Computed values

Within r²SCAN+rVV10, the etch step (*CH2)2(*O)SiF + H2O(g) → (*CH2)2SiF(OH) + *OH (H2O breaking the Si-O back bond; CH2 in place of two of the site's O neighbours) on α-cristobalite SiO₂(101) at a single-silanol coverage of 4.9 groups/nm² (1.63 nm² cell) is found to have a HOMO level of the slab before the etch step (E_vac = 0) of -7.67 eV, an energy of the lowest unoccupied state of the initial slab, referenced to vacuum of -1.38 eV and a μ⊥(TS) − μ⊥(initial surface) per cell, positive toward the vacuum of 0.13 e Å.